DFT results

gaseous La(NMe2)3⁺, doublet, cation of: tris(dimethylamido)lanthanum / ωB97X-D3(BJ) / stockholder (Hirshfeld) charge on La 0.98 e / least positive Hirshfeld partial charge on a dimethylamido (NMe2) ligand -0.15 e / highest Hirshfeld charge on an NMe2 ligand 0.32 e / integrated spin density on the La atom (Hirshfeld partitioning) 0.02 / lowest integrated Hirshfeld spin density on a dimethylamido (NMe2) ligand 0.01 / highest dimethylamido-group spin population (Hirshfeld) 0.96